DFT results

Calculations on a (110) slab of rock-salt lithium chloride (Fm-3m) (14.6 Å film) with HSE06@PBE yield a VBM depth below vacuum of 7.79 eV. Calculations on a neutral C vacancy (site 1 of 2) in graphite (carbon) (P6_3/mmc) (36-atom cell) with LDA (remark: doubtful: the moment doesn't fit the electron count, so bands are partly filled on this k-mesh) yield a total magnetic moment per cell of 0.563 μB and a largest on-site spin moment of 0.077 μB. Calculations on a (110) slab of TiWSi4 (F222) (8.1 Å film) with PBEsol yield a theoretical bandgap of 0.00 eV. Calculations on a (100) slab of PbSnS2 (C2/m) (8.2 Å film) with PBEsol yield a specific surface energy of 0.28 J m⁻². With LDA+U, we obtain for a neutral vacant Mg site in MgCuO3 (R-3) (40-atom cell) a total magnetic moment per cell of 6 μB and a largest on-site spin moment of 0.763 μB. With r2SCAN, we obtain for O-site Cl (next to 3 Cd and 1 Zn) in CdZnO2 (R3m) (1 in 14) an energy of substitution of 1.36 eV. With LDA, we obtain for a neutral vacant N site (site 1 of 8) in GeSi2N4 (Pm) (28-atom cell, from the pure elements) a formation energy E_f of 4.61 eV. With PBE, we obtain for InGaPAs (P3m1) a bulk modulus B of 58 GPa. With PBE, we obtain for strontium (Sr) (Fm-3m) a unit cell dimension a of 6.016 Å, a D_calc of 2.674 g/cm3, an avg. NN distance r_NN of 4.254 Å and a minimum distance between any two atoms of 4.254 Å. As measured, it has a = 6.086 Å (fcc (A1), 293 K) and a density of 2.6 g/cm³ (α, 300 K). Calculations on a (11-20) slab of alpha-lithium aluminate (8.4 Å film) with rigid-ion Morse (force field) yield a specific surface energy of 2.63 J m⁻². With TPSS, we obtain for TiRu2IrO8 (P2/m) a near-Fermi-level density of states (DOS, window half-width ≈ 0.4 eV) of 0.555 states/eV per atom. Calculations on Ti-site Zr in TiTaSi4 (C2) (1 in 5) with PBEsol yield a near-Fermi-level density of states (DOS, window half-width ≈ 0.4 eV) of 0.404 states/eV per atom.